Computed values

Crystal	Symmetry	System	Functional	Remark	Result
Zr2YN3	I4/mmm, #139	-	r²SCAN	-	density 6.77 g/cm³; cohesive energy 6.90 eV/atom; states at Fermi level 0.25 per eV per atom
TlGeI3	R3m	-	HSE06 with spin-orbit coupling	-	share of the conduction edge's spins on one axis in HSE06 50 %; spin splitting at the conduction edge in HSE06 100 meV; band gap with spin-orbit coupling in HSE06 0.87 eV; share of the valence edge's spins on one axis in HSE06 50 %; spin splitting at the valence edge in HSE06 8 meV; Rashba coefficient of the conduction edge in HSE06 1.69 eV Å
CuLa2LiO4	P4/mmm, #123	-	HSE	-	calculated least direct gap 3.36 eV
Cs2KGaF6	Fm-3m	-	r²SCAN	without LO-TO splitting	top optical phonon 523 cm⁻¹
HgBaLi2Sb2	P3m1, #156	-	r²SCAN	-	density 6.09 g/cm³; energy above competing phases 14 meV/atom; cohesive energy 2.58 eV/atom; states at Fermi level 0.01 per eV per atom
cubic Ag2O	Pn-3m, #224	-	r2SCAN, averaged at 300 K	-	mean hole mass 1.13 mₑ
Cs2P2S6	Immm	gap: G0W0	the Bethe-Salpeter equation (on r2SCAN's bands, from G0W0's gap)	-	calculated photon energy of the first bright exciton (counted from G0W0's gap) 3.69 eV
ZnLi2O2	P-4m2, #115	-	r2SCAN+D4	-	energy of formation -1.80 eV per atom
MoO2Br2	Cc	-	HSE	-	calculated least direct gap 1.88 eV
FeGeSe2	Pmn2_1, #31	-	HSE	-	calculated band gap 1.09 eV
HfK2F6	C2/c, #15	-	r²SCAN	-	volume 14.2 Å³ per atom
BiSbO3	F-43m, #216	-	r2SCAN+rVV10	-	energy of formation -1.36 eV per atom